Computed values

Formula & Symmetry & System & Functional & net spin moment [μB per atom] \\
\hline
trigonal MnLaSbO$_{6}$ & P312 & +2% biaxial strain parallel to (0001) & rVV10+U & 0.3 \\
tetragonal gadolinium nickel silicide (GdNiSi) & I4$_{1}$md & - & HSE06 & 2.4 \\